Relaxed structures from a DFT study of these cases:
- a 2-atom Au cluster on β-Si3N4(10-10) with 4.5 NH2 and 4.5 NH per nm²
- a single Au adatom on β-Si3N4(10-10) with 4.5 NH2 and 4.5 NH per nm²
- a 3-atom Au cluster on β-Si3N4(10-10) with 4.5 NH2 and 4.5 NH per nm²
- a 4-atom Au cluster on β-Si3N4(10-10) with 4.5 NH2 and 4.5 NH per nm²
- a 5-atom Au cluster on β-Si3N4(10-10) with 4.5 NH2 and 4.5 NH per nm²
- a 6-atom Au cluster on β-Si3N4(10-10) with 4.5 NH2 and 4.5 NH per nm²

They can include metastable forms and reference structures, such as a clean host or a free molecule. Learned potentials proposed many of the starting structures, and made any amorphous part.

A slab (AuH30N54Si36, net moment 1 μB), relaxed in r2SCAN+rVV10 with the first 48 atoms held:
121
Lattice="11.5584 0 0 -1.5723 11.451 0 0 0 27.6" pbc="T T F"
H 10.956 0.417 2
H 8.768 2.326 2
H 6.58 4.234 2
H 4.391 6.142 2
H 2.203 8.051 2
H 0.014 9.96 2
H 4.838 0.961 3.159
H 2.649 2.87 3.159
H 0.461 4.778 3.159
H 9.831 6.686 3.159
H 7.642 8.595 3.159
H 5.454 10.504 3.159
Si 10.872 0.317 3.477
Si 8.683 2.225 3.477
Si 6.495 4.134 3.477
Si 4.306 6.042 3.477
Si 2.118 7.951 3.477
Si -0.071 9.859 3.477
N 5.232 0.477 3.956
N 9.247 0.663 3.975
N 3.044 2.386 3.956
N 7.058 2.571 3.975
N 0.855 4.294 3.956
N 4.87 4.48 3.975
N 10.225 6.203 3.956
N 2.681 6.388 3.975
N 8.037 8.111 3.956
N 0.493 8.297 3.975
N 5.848 10.02 3.956
N 9.863 10.205 3.975
N 0.355 1.511 4.179
N 9.725 3.42 4.179
N 7.536 5.328 4.179
N 5.348 7.237 4.179
N 3.159 9.145 4.179
N 0.971 11.054 4.179
Si 1.998 1.186 4.629
Si -0.19 3.095 4.629
Si 9.18 5.004 4.629
Si 6.991 6.912 4.629
Si 4.803 8.82 4.629
Si 2.614 10.729 4.629
Si 6.138 1.516 4.997
Si 3.95 3.425 4.997
Si 1.761 5.333 4.997
Si -0.427 7.242 4.997
Si 8.943 9.15 4.997
Si 6.754 11.059 4.997
N 7.252 0.601 5.946
N 5.064 2.507 5.944
N 2.874 4.41 5.94
N 0.684 6.327 5.945
N 10.062 8.238 5.949
N 7.868 10.143 5.945
N 2.123 1.275 6.354
N -0.073 3.175 6.354
N 9.304 5.089 6.359
N 7.115 6.996 6.361
N 4.929 8.902 6.362
N 2.743 10.815 6.358
Si 3.252 0.367 7.307
Si 1.057 2.266 7.308
Si 10.432 4.173 7.312
Si 8.243 6.083 7.314
Si 6.058 7.995 7.315
Si 3.873 9.911 7.311
Si 7.385 0.746 7.671
Si 5.199 2.648 7.666
Si 3.005 4.547 7.66
Si 0.814 6.461 7.667
Si 10.187 8.376 7.676
Si 7.999 10.286 7.67
N 9.02 0.413 8.14
N 6.836 2.327 8.141
N 4.646 4.229 8.126
N 2.466 6.143 8.092
N 9.636 9.955 8.139
N 0.269 8.041 8.166
N 4.163 1.437 8.282
N 1.96 3.35 8.274
N -0.228 5.257 8.298
N 9.144 7.165 8.304
N 6.96 9.071 8.304
N 4.779 10.979 8.299
N 0.171 1.236 8.383
N 9.543 3.143 8.386
N 7.354 5.059 8.397
N 5.168 6.96 8.404
N 2.981 8.873 8.391
N 0.788 10.785 8.378
Si 5.716 5.369 8.849
Si 3.526 7.287 8.805
Si 1.342 9.214 8.844
Si 10.099 1.565 8.857
Si 7.914 3.475 8.861
Si -0.847 11.11 8.853
H 4.335 1.134 9.23
H 0.029 4.908 9.215
H 9.466 6.745 9.166
H 7.301 8.645 9.156
H 5.09 10.572 9.17
H 2.012 3.17 9.269
N 5.615 5.077 10.541
N 10.049 1.291 10.561
N 7.873 3.203 10.566
N 3.34 7.06 10.563
N 1.339 9.013 10.572
N -0.906 10.828 10.556
H 4.704 4.876 10.947
H 2.624 7.724 10.899
H 9.738 11.056 10.934
H 9.142 1.518 10.956
H 6.976 3.453 10.969
H 0.4 9.072 10.955
H 1.88 9.737 11.035
H 10.757 1.797 11.082
H 8.602 3.682 11.081
H 4.198 7.157 11.093
H -0.217 11.347 11.088
Au 2.323 5.176 11.192
H 6.193 5.603 11.181

A slab (AuH30N54Si36, net moment 1 μB), relaxed in r2SCAN+rVV10 with the first 48 atoms held:
121
Lattice="11.5584 0 0 -1.5723 11.451 0 0 0 27.6" pbc="T T F"
H 10.956 0.417 2
H 8.768 2.326 2
H 6.58 4.234 2
H 4.391 6.142 2
H 2.203 8.051 2
H 0.014 9.96 2
H 4.838 0.961 3.159
H 2.649 2.87 3.159
H 0.461 4.778 3.159
H 9.831 6.686 3.159
H 7.642 8.595 3.159
H 5.454 10.504 3.159
Si 10.872 0.317 3.477
Si 8.683 2.225 3.477
Si 6.495 4.134 3.477
Si 4.306 6.042 3.477
Si 2.118 7.951 3.477
Si -0.071 9.859 3.477
N 5.232 0.477 3.956
N 9.247 0.663 3.975
N 3.044 2.386 3.956
N 7.058 2.571 3.975
N 0.855 4.294 3.956
N 4.87 4.48 3.975
N 10.225 6.203 3.956
N 2.681 6.388 3.975
N 8.037 8.111 3.956
N 0.493 8.297 3.975
N 5.848 10.02 3.956
N 9.863 10.205 3.975
N 0.355 1.511 4.179
N 9.725 3.42 4.179
N 7.536 5.328 4.179
N 5.348 7.237 4.179
N 3.159 9.145 4.179
N 0.971 11.054 4.179
Si 1.998 1.186 4.629
Si -0.19 3.095 4.629
Si 9.18 5.004 4.629
Si 6.991 6.912 4.629
Si 4.803 8.82 4.629
Si 2.614 10.729 4.629
Si 6.138 1.516 4.997
Si 3.95 3.425 4.997
Si 1.761 5.333 4.997
Si -0.427 7.242 4.997
Si 8.943 9.15 4.997
Si 6.754 11.059 4.997
N 5.065 2.507 5.948
N 2.875 4.409 5.946
N 0.683 6.319 5.945
N 10.06 8.236 5.948
N 7.257 0.603 5.952
N 7.874 10.149 5.952
N -0.079 3.182 6.349
N 2.121 1.279 6.352
N 9.298 5.101 6.351
N 7.108 7.006 6.358
N 4.92 8.91 6.359
N 2.735 10.818 6.358
Si 3.246 0.367 7.309
Si 1.059 2.278 7.296
Si 10.423 4.185 7.295
Si 8.233 6.091 7.306
Si 6.042 7.998 7.314
Si 3.857 9.904 7.315
Si 7.38 0.736 7.68
Si 5.192 2.651 7.674
Si 3.005 4.543 7.671
Si 0.81 6.443 7.667
Si 10.189 8.362 7.674
Si 8.005 10.274 7.682
N 4.644 4.233 8.147
N 2.446 6.118 8.133
N 0.271 8.022 8.145
N 9.023 0.403 8.173
N 6.827 2.316 8.151
N 9.646 9.938 8.161
N 0.152 1.239 8.346
N 4.156 1.438 8.278
N 9.512 3.151 8.344
N 1.957 3.344 8.278
N -0.244 5.25 8.294
N 9.138 7.161 8.302
N 6.958 9.066 8.301
N 4.774 10.971 8.294
N 7.338 5.06 8.371
N 5.14 6.976 8.391
N 2.962 8.876 8.4
N 0.776 10.786 8.382
Si 10.094 1.605 8.806
Si 7.891 3.487 8.839
Si 3.497 7.287 8.84
Si 1.312 9.211 8.842
Si -0.865 11.134 8.847
Si 5.71 5.397 8.856
H -0.07 4.905 9.237
H 9.443 6.745 9.171
H 7.251 8.662 9.179
H 5.007 10.616 9.21
H 4.199 1.234 9.265
H 1.83 3.256 9.282
N 3.323 6.969 10.528
N 1.037 9.083 10.548
N 10.082 1.583 10.574
N 7.865 3.248 10.553
N 5.686 5.157 10.568
N -1.072 11.095 10.566
H 2.521 6.446 10.844
H 10.462 0.708 10.943
H 9.157 1.815 10.942
H 6.949 3.438 10.948
H 1.065 8.146 10.922
H 0.966 0.417 11.035
H 4.81 5.465 10.978
H -0.708 10.232 10.958
H 8.548 3.81 11.054
H 6.441 5.625 11.054
H 1.599 9.681 11.141
Au -0.122 3.193 11.222
H 3.644 7.616 11.231

A slab (AuH30N54Si36, net moment 1 μB), relaxed in PBEsol with the first 48 atoms held:
121
Lattice="11.5584 0 0 -1.5723 11.451 0 0 0 27.6" pbc="T T F"
H 10.956 0.417 2
H 8.768 2.326 2
H 6.58 4.234 2
H 4.391 6.142 2
H 2.203 8.051 2
H 0.014 9.96 2
H 4.838 0.961 3.159
H 2.649 2.87 3.159
H 0.461 4.778 3.159
H 9.831 6.686 3.159
H 7.642 8.595 3.159
H 5.454 10.504 3.159
Si 10.872 0.317 3.477
Si 8.683 2.225 3.477
Si 6.495 4.134 3.477
Si 4.306 6.042 3.477
Si 2.118 7.951 3.477
Si -0.071 9.859 3.477
N 5.232 0.477 3.956
N 9.247 0.663 3.975
N 3.044 2.386 3.956
N 7.058 2.571 3.975
N 0.855 4.294 3.956
N 4.87 4.48 3.975
N 10.225 6.203 3.956
N 2.681 6.388 3.975
N 8.037 8.111 3.956
N 0.493 8.297 3.975
N 5.848 10.02 3.956
N 9.863 10.205 3.975
N 0.355 1.511 4.179
N 9.725 3.42 4.179
N 7.536 5.328 4.179
N 5.348 7.237 4.179
N 3.159 9.145 4.179
N 0.971 11.054 4.179
Si 1.998 1.186 4.629
Si -0.19 3.095 4.629
Si 9.18 5.004 4.629
Si 6.991 6.912 4.629
Si 4.803 8.82 4.629
Si 2.614 10.729 4.629
Si 6.138 1.516 4.997
Si 3.95 3.425 4.997
Si 1.761 5.333 4.997
Si -0.427 7.242 4.997
Si 8.943 9.15 4.997
Si 6.754 11.059 4.997
N 7.259 0.607 5.957
N 5.065 2.51 5.954
N 2.873 4.408 5.954
N 0.684 6.319 5.954
N 10.063 8.239 5.954
N 7.877 10.152 5.957
N 2.131 1.282 6.358
N -0.071 3.186 6.354
N 9.306 5.107 6.356
N 7.114 7.011 6.365
N 4.926 8.912 6.366
N 2.742 10.817 6.365
Si 3.254 0.369 7.322
Si 1.068 2.282 7.306
Si 10.431 4.191 7.306
Si 8.242 6.098 7.317
Si 6.049 8.004 7.327
Si 3.864 9.909 7.33
Si 7.384 0.74 7.692
Si 5.198 2.655 7.685
Si 3.011 4.547 7.684
Si 0.814 6.444 7.683
Si 10.193 8.367 7.685
Si 8.008 10.279 7.692
N 9.028 0.408 8.187
N 6.833 2.321 8.168
N 4.653 4.239 8.161
N 2.452 6.122 8.154
N 0.273 8.025 8.165
N 9.651 9.943 8.175
N 4.168 1.435 8.302
N 1.96 3.35 8.3
N -0.248 5.257 8.327
N 9.14 7.166 8.335
N 6.968 9.066 8.334
N 4.787 10.967 8.326
N 0.162 1.242 8.363
N 9.519 3.156 8.359
N 7.348 5.066 8.39
N 5.15 6.983 8.417
N 2.971 8.882 8.43
N 0.786 10.791 8.409
Si 10.103 1.61 8.83
Si 7.9 3.491 8.866
Si 5.721 5.401 8.883
Si 3.505 7.29 8.87
Si 1.317 9.213 8.872
Si -0.859 11.137 8.876
H 9.556 6.666 9.124
H 7.382 8.571 9.128
H 5.149 10.513 9.167
H 4.323 1.138 9.264
H 1.857 3.227 9.314
H -0.03 4.856 9.254
N 10.08 1.588 10.604
N 7.88 3.258 10.59
N 5.693 5.155 10.602
N 3.336 6.952 10.564
N 1.028 9.085 10.585
N -1.077 11.103 10.601
H 2.513 6.434 10.866
H 1.038 8.132 10.947
H 10.465 0.695 10.969
H 9.138 1.85 10.955
H 6.955 3.502 10.973
H 4.796 5.489 10.982
H -0.677 10.234 10.983
H 0.959 0.446 11.06
H 8.586 3.827 11.073
H 6.44 5.667 11.08
Au -0.113 3.182 11.213
H 1.616 9.672 11.179
H 3.643 7.618 11.271

A slab (AuH30N54Si36, net moment 1 μB), relaxed in rev-vdW-DF2 with the first 48 atoms held:
121
Lattice="11.5584 0 0 -1.5723 11.451 0 0 0 27.6" pbc="T T F"
H 10.956 0.417 2
H 8.768 2.326 2
H 6.58 4.234 2
H 4.391 6.142 2
H 2.203 8.051 2
H 0.014 9.96 2
H 4.838 0.961 3.159
H 2.649 2.87 3.159
H 0.461 4.778 3.159
H 9.831 6.686 3.159
H 7.642 8.595 3.159
H 5.454 10.504 3.159
Si 10.872 0.317 3.477
Si 8.683 2.225 3.477
Si 6.495 4.134 3.477
Si 4.306 6.042 3.477
Si 2.118 7.951 3.477
Si -0.071 9.859 3.477
N 5.232 0.477 3.956
N 9.247 0.663 3.975
N 3.044 2.386 3.956
N 7.058 2.571 3.975
N 0.855 4.294 3.956
N 4.87 4.48 3.975
N 10.225 6.203 3.956
N 2.681 6.388 3.975
N 8.037 8.111 3.956
N 0.493 8.297 3.975
N 5.848 10.02 3.956
N 9.863 10.205 3.975
N 0.355 1.511 4.179
N 9.725 3.42 4.179
N 7.536 5.328 4.179
N 5.348 7.237 4.179
N 3.159 9.145 4.179
N 0.971 11.054 4.179
Si 1.998 1.186 4.629
Si -0.19 3.095 4.629
Si 9.18 5.004 4.629
Si 6.991 6.912 4.629
Si 4.803 8.82 4.629
Si 2.614 10.729 4.629
Si 6.138 1.516 4.997
Si 3.95 3.425 4.997
Si 1.761 5.333 4.997
Si -0.427 7.242 4.997
Si 8.943 9.15 4.997
Si 6.754 11.059 4.997
N 7.258 0.604 5.962
N 5.066 2.508 5.958
N 2.876 4.41 5.956
N 0.684 6.32 5.955
N 10.061 8.237 5.958
N 7.875 10.15 5.963
N 2.122 1.279 6.363
N -0.078 3.183 6.359
N 9.298 5.103 6.361
N 7.108 7.007 6.369
N 4.92 8.911 6.369
N 2.736 10.818 6.369
Si 3.254 0.376 7.33
Si 1.068 2.288 7.316
Si 10.431 4.196 7.315
Si 8.241 6.101 7.327
Si 6.049 8.008 7.336
Si 3.865 9.914 7.337
Si 7.394 0.751 7.698
Si 5.205 2.665 7.691
Si 3.018 4.557 7.687
Si 0.822 6.457 7.685
Si 10.203 8.377 7.692
Si 8.018 10.289 7.7
N 9.041 0.423 8.194
N 6.845 2.336 8.168
N 4.663 4.253 8.164
N 2.465 6.138 8.151
N 0.288 8.042 8.164
N 9.664 9.958 8.18
N 4.166 1.451 8.305
N 1.967 3.357 8.306
N -0.233 5.264 8.322
N 9.147 7.176 8.329
N 6.968 9.079 8.328
N 4.785 10.984 8.321
N 0.171 1.26 8.398
N 9.529 3.174 8.395
N 7.356 5.082 8.426
N 5.158 6.997 8.447
N 0.795 10.807 8.436
N 2.98 8.897 8.456
Si 10.109 1.622 8.857
Si 7.903 3.501 8.889
Si 5.723 5.411 8.908
Si 3.509 7.301 8.891
Si 1.325 9.225 8.894
Si -0.852 11.149 8.898
H 9.443 6.761 9.212
H 7.254 8.676 9.22
H 4.196 1.253 9.303
H 1.829 3.273 9.317
H -0.075 4.922 9.279
H 5.007 10.633 9.251
N 10.082 1.593 10.636
N 7.853 3.241 10.611
N 5.674 5.146 10.627
N 3.315 6.954 10.583
N 1.025 9.073 10.604
N -1.08 11.088 10.624
H 2.498 6.424 10.881
H 10.462 0.708 11.008
H 9.147 1.836 10.999
H 6.918 3.431 10.988
H 4.778 5.45 11.019
H 1.037 8.121 10.966
H -0.722 10.207 11.008
H 0.969 0.404 11.111
H 8.525 3.82 11.128
H 6.418 5.632 11.133
H 1.589 9.662 11.219
Au -0.104 3.216 11.318
H 3.626 7.601 11.303

A slab (Au2H30N54Si36), relaxed in r2SCAN+rVV10 with the first 48 atoms held:
122
Lattice="11.5584 0 0 -1.5723 11.451 0 0 0 27.6" pbc="T T F"
H 10.956 0.417 2
H 8.768 2.326 2
H 6.58 4.234 2
H 4.391 6.142 2
H 2.203 8.051 2
H 0.014 9.96 2
H 4.838 0.961 3.159
H 2.649 2.87 3.159
H 0.461 4.778 3.159
H 9.831 6.686 3.159
H 7.642 8.595 3.159
H 5.454 10.504 3.159
Si 10.872 0.317 3.477
Si 8.683 2.225 3.477
Si 6.495 4.134 3.477
Si 4.306 6.042 3.477
Si 2.118 7.951 3.477
Si -0.071 9.859 3.477
N 5.232 0.477 3.956
N 9.247 0.663 3.975
N 3.044 2.386 3.956
N 7.058 2.571 3.975
N 0.855 4.294 3.956
N 4.87 4.48 3.975
N 10.225 6.203 3.956
N 2.681 6.388 3.975
N 8.037 8.111 3.956
N 0.493 8.297 3.975
N 5.848 10.02 3.956
N 9.863 10.205 3.975
N 0.355 1.511 4.179
N 9.725 3.42 4.179
N 7.536 5.328 4.179
N 5.348 7.237 4.179
N 3.159 9.145 4.179
N 0.971 11.054 4.179
Si 1.998 1.186 4.629
Si -0.19 3.095 4.629
Si 9.18 5.004 4.629
Si 6.991 6.912 4.629
Si 4.803 8.82 4.629
Si 2.614 10.729 4.629
Si 6.138 1.516 4.997
Si 3.95 3.425 4.997
Si 1.761 5.333 4.997
Si -0.427 7.242 4.997
Si 8.943 9.15 4.997
Si 6.754 11.059 4.997
N 7.253 0.6 5.942
N 5.062 2.505 5.946
N 2.876 4.415 5.941
N 0.685 6.322 5.949
N 10.057 8.234 5.947
N 7.866 10.143 5.946
N 2.128 1.287 6.361
N -0.086 3.167 6.352
N 9.293 5.079 6.357
N 7.112 6.989 6.359
N 4.932 8.903 6.357
N 2.752 10.831 6.363
Si 3.213 0.335 7.3
Si 1.038 2.259 7.31
Si 10.414 4.16 7.31
Si 8.231 6.07 7.315
Si 6.048 7.977 7.316
Si 3.86 9.878 7.305
Si 7.399 0.744 7.66
Si 5.201 2.667 7.663
Si 2.995 4.558 7.664
Si 0.808 6.454 7.678
Si 10.178 8.365 7.676
Si 7.991 10.276 7.673
N 6.826 2.314 8.126
N 4.631 4.22 8.13
N 2.446 6.128 8.149
N 9.618 9.94 8.145
N 9.015 0.405 8.15
N 0.252 8.026 8.161
N 1.972 3.329 8.26
N -0.236 5.239 8.288
N 9.125 7.158 8.297
N 6.929 9.077 8.3
N 0.756 10.744 8.336
N 4.747 10.993 8.299
N 0.161 1.221 8.376
N 4.232 1.35 8.357
N 9.531 3.132 8.39
N 7.345 5.039 8.395
N 5.159 6.942 8.385
N 2.967 8.853 8.366
H 4.974 0.668 8.632
Si 10.097 1.559 8.878
Si 7.902 3.459 8.867
Si 5.71 5.364 8.866
Si 3.528 7.28 8.867
Si 1.336 9.187 8.858
Si -0.86 11.092 8.862
H -0.091 4.953 9.246
H 9.39 6.786 9.199
H 7.231 8.679 9.18
H 5.078 10.576 9.161
H 1.91 3.215 9.268
Au 3.44 1.679 10.309
N 10.084 1.294 10.573
N 7.838 3.139 10.556
N 5.636 5.044 10.551
N 3.48 7.021 10.564
N 1.317 8.959 10.563
N -0.903 10.79 10.553
H 9.726 10.915 10.938
H 9.215 1.544 11.027
H 6.916 3.293 10.952
H 4.712 5.13 10.957
H 2.598 7.295 10.986
H 0.415 9.215 10.956
H 10.877 1.653 11.091
H 8.522 3.628 11.119
H 6.305 5.524 11.138
H 4.242 7.421 11.094
H 2.023 9.499 11.051
H -0.266 11.376 11.095
Au 2.302 2.052 12.494

A slab (Au2H30N54Si36), relaxed in r2SCAN+rVV10 with the first 48 atoms held:
122
Lattice="11.5584 0 0 -1.5723 11.451 0 0 0 27.6" pbc="T T F"
H 10.956 0.417 2
H 8.768 2.326 2
H 6.58 4.234 2
H 4.391 6.142 2
H 2.203 8.051 2
H 0.014 9.96 2
H 4.838 0.961 3.159
H 2.649 2.87 3.159
H 0.461 4.778 3.159
H 9.831 6.686 3.159
H 7.642 8.595 3.159
H 5.454 10.504 3.159
Si 10.872 0.317 3.477
Si 8.683 2.225 3.477
Si 6.495 4.134 3.477
Si 4.306 6.042 3.477
Si 2.118 7.951 3.477
Si -0.071 9.859 3.477
N 5.232 0.477 3.956
N 9.247 0.663 3.975
N 3.044 2.386 3.956
N 7.058 2.571 3.975
N 0.855 4.294 3.956
N 4.87 4.48 3.975
N 10.225 6.203 3.956
N 2.681 6.388 3.975
N 8.037 8.111 3.956
N 0.493 8.297 3.975
N 5.848 10.02 3.956
N 9.863 10.205 3.975
N 0.355 1.511 4.179
N 9.725 3.42 4.179
N 7.536 5.328 4.179
N 5.348 7.237 4.179
N 3.159 9.145 4.179
N 0.971 11.054 4.179
Si 1.998 1.186 4.629
Si -0.19 3.095 4.629
Si 9.18 5.004 4.629
Si 6.991 6.912 4.629
Si 4.803 8.82 4.629
Si 2.614 10.729 4.629
Si 6.138 1.516 4.997
Si 3.95 3.425 4.997
Si 1.761 5.333 4.997
Si -0.427 7.242 4.997
Si 8.943 9.15 4.997
Si 6.754 11.059 4.997
N 7.249 0.597 5.937
N 5.066 2.51 5.946
N 10.059 8.227 5.945
N 7.869 10.133 5.932
N 2.882 4.429 5.958
N 0.699 6.332 5.959
N 4.908 8.905 6.347
N 2.107 1.278 6.364
N -0.081 3.177 6.366
N 9.299 5.092 6.362
N 7.11 6.999 6.35
N 2.72 10.826 6.353
Si 3.237 0.369 7.314
Si 1.051 2.277 7.325
Si 10.426 4.186 7.323
Si 8.241 6.099 7.31
Si 6.056 8.009 7.293
Si 3.861 9.92 7.293
Si 7.999 10.277 7.65
Si 7.387 0.729 7.656
Si 5.196 2.636 7.669
Si 3.014 4.566 7.691
Si 0.834 6.474 7.693
Si 10.191 8.374 7.667
N 9.044 0.427 8.07
N 6.84 2.309 8.14
N 9.641 9.96 8.111
N 4.656 4.213 8.156
N 2.477 6.149 8.219
N 0.269 8.054 8.157
N 4.15 1.437 8.306
N 1.973 3.348 8.298
N -0.203 5.252 8.287
N 9.156 7.165 8.278
N 6.965 9.075 8.257
N 4.762 10.991 8.273
N 0.163 1.255 8.437
N 9.528 3.165 8.424
N 7.347 5.075 8.401
N 5.16 6.969 8.352
N 2.951 8.896 8.351
N 0.77 10.805 8.405
Si 10.069 1.57 8.842
Si 7.875 3.493 8.849
Si 5.698 5.409 8.836
Si 3.558 7.366 8.856
Si 1.333 9.224 8.851
Si -0.872 11.105 8.853
H 4.481 0.998 9.155
H 2.215 2.982 9.208
H 4.931 10.684 9.234
H -0.089 4.984 9.254
H 9.034 7.1 9.277
H 6.765 9.084 9.258
N -1.04 10.776 10.537
N 9.831 1.308 10.592
N 7.718 3.265 10.557
N 5.45 5.316 10.551
N 3.66 7.476 10.62
N 1.318 8.99 10.568
H 7.079 2.571 10.913
H 5.48 4.387 10.942
H 9.605 10.512 10.888
H 9.291 2.09 10.969
H 4.016 6.605 11.01
H 2.751 7.718 11.015
H 0.393 9.127 10.956
H 10.699 1.214 11.103
H 6.027 5.932 11.112
Au 5.139 9.111 11.074
H 1.956 9.611 11.058
Au 6.829 11.004 11.068
H 7.826 4.036 11.196
H -0.508 11.281 11.231

A slab (Au2H30N54Si36), relaxed in r2SCAN+rVV10 with the first 48 atoms held:
122
Lattice="11.5584 0 0 -1.5723 11.451 0 0 0 27.6" pbc="T T F"
H 10.956 0.417 2
H 8.768 2.326 2
H 6.58 4.234 2
H 4.391 6.142 2
H 2.203 8.051 2
H 0.014 9.96 2
H 4.838 0.961 3.159
H 2.649 2.87 3.159
H 0.461 4.778 3.159
H 9.831 6.686 3.159
H 7.642 8.595 3.159
H 5.454 10.504 3.159
Si 10.872 0.317 3.477
Si 8.683 2.225 3.477
Si 6.495 4.134 3.477
Si 4.306 6.042 3.477
Si 2.118 7.951 3.477
Si -0.071 9.859 3.477
N 5.232 0.477 3.956
N 9.247 0.663 3.975
N 3.044 2.386 3.956
N 7.058 2.571 3.975
N 0.855 4.294 3.956
N 4.87 4.48 3.975
N 10.225 6.203 3.956
N 2.681 6.388 3.975
N 8.037 8.111 3.956
N 0.493 8.297 3.975
N 5.848 10.02 3.956
N 9.863 10.205 3.975
N 0.355 1.511 4.179
N 9.725 3.42 4.179
N 7.536 5.328 4.179
N 5.348 7.237 4.179
N 3.159 9.145 4.179
N 0.971 11.054 4.179
Si 1.998 1.186 4.629
Si -0.19 3.095 4.629
Si 9.18 5.004 4.629
Si 6.991 6.912 4.629
Si 4.803 8.82 4.629
Si 2.614 10.729 4.629
Si 6.138 1.516 4.997
Si 3.95 3.425 4.997
Si 1.761 5.333 4.997
Si -0.427 7.242 4.997
Si 8.943 9.15 4.997
Si 6.754 11.059 4.997
N 7.254 0.593 5.945
N 5.064 2.5 5.933
N 2.873 4.413 5.935
N 0.688 6.327 5.946
N 10.064 8.246 5.96
N 7.881 10.148 5.959
N 2.104 1.273 6.347
N -0.085 3.193 6.353
N 9.288 5.097 6.364
N 7.099 6.995 6.367
N 4.921 8.91 6.362
N 2.733 10.816 6.351
Si 3.251 0.376 7.292
Si 1.056 2.288 7.293
Si 10.42 4.189 7.313
Si 8.234 6.097 7.325
Si 6.049 8.005 7.324
Si 3.863 9.915 7.312
Si 7.386 0.74 7.667
Si 5.194 2.644 7.65
Si 3.01 4.547 7.653
Si 0.821 6.457 7.669
Si 10.199 8.385 7.692
Si 8.017 10.292 7.692
N 6.836 2.326 8.113
N 4.668 4.245 8.071
N 2.466 6.127 8.129
N 9.024 0.422 8.156
N 0.284 8.034 8.159
N 9.66 9.968 8.22
N 4.162 1.442 8.258
N 1.959 3.358 8.27
N -0.225 5.257 8.303
N 9.156 7.168 8.296
N 6.979 9.071 8.286
N 4.779 10.983 8.278
N 0.147 1.265 8.351
N 9.525 3.174 8.406
N 7.345 5.074 8.436
N 5.151 6.986 8.43
N 2.973 8.893 8.405
N 0.783 10.79 8.352
Si 10.087 1.592 8.85
Si 5.691 5.392 8.838
Si 1.324 9.232 8.843
Si 7.883 3.474 8.851
Si 3.493 7.308 8.85
Si -0.819 11.186 8.855
H 2.117 3.06 9.236
H 0.081 4.839 9.171
H 9.369 6.824 9.222
H 3.95 1.458 9.256
H 7.066 8.826 9.261
H 4.632 10.937 9.275
N 7.71 3.15 10.536
N 3.267 7.08 10.543
N 10.07 1.355 10.566
N 5.464 5.131 10.594
N 1.087 9.163 10.56
N -0.715 11.296 10.62
H 6.813 2.841 10.89
H 2.833 6.25 10.917
H 11.506 0.079 11.017
H 9.144 1.486 10.955
H 4.999 5.937 11.005
H 1.251 8.245 10.95
H -0.354 10.425 11.008
Au 2.32 1.493 11.075
H 10.705 1.976 11.06
Au 4.001 3.395 11.07
H 6.339 4.963 11.075
H 1.648 9.832 11.079
H 8.25 3.631 11.238
H 3.519 7.752 11.248
